Calculated properties

hexagonal YSi2 | HSE06 hybrid DFT | calculated band gap: 0.0 eV [experimental value: YSi2 (phase not stated): band gap = 0 eV (metallic, no gap)]
orthorhombic ordered YSn0.5Ge0.5 (Amm2), superlattice period 1 + 1 | PET-MAD-S 1.6 (machine-learned potential) | bulk modulus: 66 GPa
tetragonal intermetallic CrFeIr6 (P4/mmm), superlattice period 1 + 1 | GGA-PBEsol (remark: doubtful) | magnetocrystalline anisotropy (positive for an easy axis): -0.100 meV/atom | magnetocrystalline anisotropy per volume (positive for an easy axis): -1.193 MJ/m³
trigonal intermetallic ZrNiAuAl (P-3m1) | PET-OMat-S (machine-learned potential) | volume: 17 Å³ per atom
rhombohedral ordered In2Se0.5S0.5 (R-3m), superlattice period 2 + 2 | BEEF-vdW | density of states within about 0.4 eV of the Fermi level: 0.326 states/eV per atom
tetragonal ordered Al0.5Ga0.5Te (P4/mmm), superlattice period 1 + 1 | r2SCAN meta-GGA | volume: 25 Å³ per atom
tetragonal SiS2 (I-42d) | GGA-PBEsol | energy of formation: -0.7 eV per atom [experimental value: SiS2 (Ibam): formation enthalpy = -250.6 kJ/mol (298 K)]
tetragonal intermetallic LuTi2Ir2 (I4/mmm) | r2SCAN meta-GGA | density of states within about 0.4 eV of the Fermi level: 0.803 states/eV per atom
Nb2CrRh (P4/mmm) | MACE-MPA-0 (machine-learned potential) | volume: 16 Å³ per atom
Mg4NiPdAl2 (P-6m2), 3 + 3 superlattice | r2SCAN meta-GGA | calculated band gap: 0.0 eV
GeIBr (P3m1), 3 + 3 superlattice | HSE06 hybrid DFT | calculated band gap: 2.0 eV
rhombohedral SbInO3 (R3c) | HSE06 hybrid DFT (remark: doubtful) | energy of formation: -1.4 eV per atom
B2AsP (P-4m2), 2 + 2 superlattice | DD-PBE0 | calculated band gap: 1.5 eV
tetragonal Ba2Sr2SbBiO (I4mm), superlattice period 1 + 1 | MACE-MPA-0 (machine-learned potential) | shear modulus (Hill average): 19.10 GPa | Young's modulus (Hill average): 47.71 GPa | elastic constant C11: 57.45 GPa | elastic constant C12: 17.57 GPa | elastic constant C13: 18.45 GPa | elastic constant C33: 61.53 GPa
BaSi2 (P6/mmm) | vdW-DF | density of states within about 0.4 eV of the Fermi level: 0.575 states/eV per atom | elastic constant C11: 44.14 GPa | elastic constant C12: 48.04 GPa | elastic constant C13: 25.72 GPa | elastic constant C33: 84.78 GPa | elastic constant C44: 35.00 GPa
trigonal WMoVSi3C6 (P3m1), superlattice period 1 + 1 | PET-MAD-S 1.6 (machine-learned potential) | volume: 11 Å³ per atom
orthorhombic barium copper germanide (BaCuGe2) (Cmcm) | r2SCAN meta-GGA | volume: 23 Å³ per atom
Ga4Se4TeS (Pmm2), 2 + 2 superlattice | r2SCAN meta-GGA | volume: 28 Å³ per atom
monoclinic ZnSiSbAs (C2), superlattice period 3 + 3 | r2SCAN meta-GGA | volume: 24 Å³ per atom
AlInGa2As4 (Pm), 1 + 1 superlattice | HSE06 hybrid DFT | calculated band gap: 1.1 eV
trigonal magnesium zinc arsenide (Mg2ZnAs2) (P3m1) | WC | median energy of the optical transitions: 3.307 eV
Ba2AlGaSn2H2 (P3m1), 1 + 1 superlattice | TASK | mean electron mass: 0.08 electron masses
cubic intermetallic Co2NiAl (Fm-3m) | TM | density of states within about 0.4 eV of the Fermi level: 0.789 states/eV per atom | spin polarisation near the Fermi level: -45.10 % | largest spin moment on one atom: 1.157 μB
CsCl-type RhIn (Pm-3m) | GGA-PBEsol | energy of formation: -0.4 eV per atom